{"compound": "reaction Rh(EtCp)(chd)* + O* → Rh(cyclo[CH2CHCHCHCHCH])(EtCp)* + OH* on Rh(111)", "system": "chd: 1,3-cyclohexadiene", "method": "harmonic transition-state theory on optB88-vdW//rev-vdW-DF2", "remark": "the same calculation in rev-vdW-DF2 missed its lab check on barriers", "log10 of the forward rate coefficient in s⁻¹ per surface site at 200 °C, for unit coverages of the reactants": 2.0, "log10 of the forward rate coefficient in s⁻¹ per surface site at 300 °C, for unit coverages of the reactants": 3.9, "log10 of the forward rate coefficient in s⁻¹ per surface site at 400 °C, for unit coverages of the reactants": 5.3, "log10 of the backward rate constant in site⁻¹ s⁻¹ at 300 °C and unit coverages": -12.4}
{"compound": "*SiIN(C(CH3)(NCH3))(CH3) → *Me-amd + *SiI on NiSi(111) (Ni/Si-term.)", "system": "Me-amd: N,N'-dimethylacetamidinate", "method": "harmonic transition-state theory on r²SCAN+rVV10//rev-vdW-DF2", "remark": "the same calculation in rev-vdW-DF2 missed its lab check on barriers; the surface itself rearranges; a lower path, on which other bonds change too, may exist", "log10 of the rate constant of the forward reaction in s⁻¹ at 200 °C": 7.4, "log10 of the rate constant of the forward reaction in s⁻¹ at 300 °C": 8.2, "log10 of the rate constant of the forward reaction in s⁻¹ at 400 °C": 8.8, "log10 of the backward rate constant in site⁻¹ s⁻¹ at 300 °C and unit coverages": -0.3}
{"compound": "reaction Ru(C2H5)Cp(CO)2* → RuCp(CO)2* + C2H5* on Ru(10-15)", "method": "harmonic transition-state theory on RPBE//rev-vdW-DF2", "log10 of the rate constant of the forward reaction in s⁻¹ at 200 °C": 4.1, "log10 of the rate constant of the forward reaction in s⁻¹ at 300 °C": 5.8, "log10 of the rate constant of the forward reaction in s⁻¹ at 400 °C": 6.9, "log10 of the backward rate constant in site⁻¹ s⁻¹ at 300 °C and unit coverages": -14.2, "log10 of the reaction probability per gas-surface collision at 300 °C": -7.3}
{"compound": "the reaction Al(CH3)* → Al* + CH3* on Al-terminated Al3Ti(110)", "method": "harmonic transition-state theory on RPBE//rev-vdW-DF2", "log10 of the rate constant of the forward reaction in s⁻¹ at 200 °C": -0.8, "log10 of the rate constant of the forward reaction in s⁻¹ at 300 °C": 1.5, "log10 of the rate constant of the forward reaction in s⁻¹ at 400 °C": 3.0, "log10 of the backward rate constant in site⁻¹ s⁻¹ at 300 °C and unit coverages": 6.2}
{"compound": "H-elimination step cyclo[CH2CH2CH2CH2CHCH]* → cyclo[CH2CH2CH2CHCHCH]* + H* on an Ir(111) slab", "method": "harmonic transition-state theory on optB88-vdW//rev-vdW-DF2", "remark": "the same calculation in rev-vdW-DF2 missed its lab check on barriers", "log10 of the rate constant of the forward reaction in s⁻¹ at 200 °C": 9.8, "log10 of the rate constant of the forward reaction in s⁻¹ at 300 °C": 10.4, "log10 of the rate constant of the forward reaction in s⁻¹ at 400 °C": 10.9, "log10 of the backward rate constant in site⁻¹ s⁻¹ at 300 °C and unit coverages": 4.6, "log10 of the reaction probability per gas-surface collision at 300 °C": 0.0}
{"compound": "surface reaction MoCl2* + H* → MoCl* + HCl* on the Si-terminated (112) surface of tetragonal MoSi2", "method": "harmonic transition-state theory on optB88-vdW//rev-vdW-DF2", "remark": "the same calculation in rev-vdW-DF2 missed its lab check on barriers", "log10 of the forward rate coefficient in s⁻¹ per surface site at 200 °C, for unit coverages of the reactants": -4.7, "log10 of the forward rate coefficient in s⁻¹ per surface site at 300 °C, for unit coverages of the reactants": -1.4, "log10 of the forward rate coefficient in s⁻¹ per surface site at 400 °C, for unit coverages of the reactants": 0.9, "log10 of the backward rate constant in site⁻¹ s⁻¹ at 300 °C and unit coverages": 10.2}
{"compound": "the reaction CH3CH2I* → CH3CHI* + H* on Mo(110)", "method": "harmonic transition-state theory on r²SCAN+rVV10//rev-vdW-DF2", "remark": "the same calculation in rev-vdW-DF2 missed its lab check on barriers; the path may rise further; only an estimate, as no saddle converged; a reactant or product has no intact minimum; further bonds break past the saddle", "log10 of the rate constant of the forward reaction in s⁻¹ at 200 °C": 9.5, "log10 of the rate constant of the forward reaction in s⁻¹ at 300 °C": 9.8, "log10 of the rate constant of the forward reaction in s⁻¹ at 400 °C": 10.1, "log10 of the reaction probability per gas-surface collision at 300 °C": 0.0}
{"compound": "the reaction SiH2I* → SiHI* + H* on Si-terminated Mo5Si3(110)", "method": "harmonic transition-state theory on optB88-vdW//rev-vdW-DF2", "remark": "the same calculation in rev-vdW-DF2 missed its lab check on barriers", "log10 of the rate constant of the forward reaction in s⁻¹ at 200 °C": 6.0, "log10 of the rate constant of the forward reaction in s⁻¹ at 300 °C": 7.3, "log10 of the rate constant of the forward reaction in s⁻¹ at 400 °C": 8.2, "log10 of the backward rate constant in site⁻¹ s⁻¹ at 300 °C and unit coverages": 6.0}
{"compound": "the reaction SiN(C(CH3)(NCH3))(CH3)* → Me-amd* + Si* on Ru/Si-terminated CsCl-type RuSi(110)", "system": "Me-amd: N,N'-dimethylacetamidinate", "method": "harmonic transition-state theory on rev-vdW-DF2", "remark": "this method missed its lab check on barriers; the barrier may be far too high, as the path may not begin at the reactant's lowest pose", "log10 of the rate constant of the forward reaction in s⁻¹ at 200 °C": 9.0, "log10 of the rate constant of the forward reaction in s⁻¹ at 300 °C": 9.6, "log10 of the rate constant of the forward reaction in s⁻¹ at 400 °C": 10.0, "log10 of the backward rate constant in site⁻¹ s⁻¹ at 300 °C and unit coverages": 9.9}
{"compound": "cyclo[C(CHCH3)CHCHCHCH]* → cyclo[C(CHCH2)CHCHCHCH]* + H* on the Al-terminated (100) surface of RuAl", "method": "harmonic transition-state theory on rev-vdW-DF2", "remark": "this method missed its lab check on barriers", "log10 of the rate constant of the forward reaction in s⁻¹ at 200 °C": 0.6, "log10 of the rate constant of the forward reaction in s⁻¹ at 300 °C": 2.8, "log10 of the rate constant of the forward reaction in s⁻¹ at 400 °C": 4.4, "log10 of the backward rate constant in site⁻¹ s⁻¹ at 300 °C and unit coverages": 6.4, "log10 of the reaction probability per gas-surface collision at 300 °C": 0.0}
{"compound": "reaction Al(EtCp)Cl* → AlCl* + (EtCp)* on Al/Ir-terminated IrAl(110)", "method": "harmonic transition-state theory on RPBE//rev-vdW-DF2", "log10 of the rate constant of the forward reaction in s⁻¹ at 200 °C": 10.8, "log10 of the rate constant of the forward reaction in s⁻¹ at 300 °C": 11.2, "log10 of the rate constant of the forward reaction in s⁻¹ at 400 °C": 11.5, "log10 of the backward rate constant in site⁻¹ s⁻¹ at 300 °C and unit coverages": 9.6}
{"compound": "CH3CCHCCH3* dissociation to CH3CCHCCH2* + H* over O-precovered (10.9 nm⁻²), Al-terminated θ-CuAl2(001)", "system": "surface cell area 1.46 nm²", "method": "harmonic transition-state theory on rev-vdW-DF2", "remark": "this method missed its lab check on clean surfaces' barriers; the surface itself rearranges; the layer has a lower arrangement that the search missed; the barrier may be too high, as the path starts above the reactants' lowest state; the layer rearranges into a higher form than its reference, and a lower one may exist; may include a further rebuilding of the surface", "log10 of the rate constant of the forward reaction in s⁻¹ at 200 °C": -5.4, "log10 of the rate constant of the forward reaction in s⁻¹ at 300 °C": -2.3, "log10 of the rate constant of the forward reaction in s⁻¹ at 400 °C": -0.1}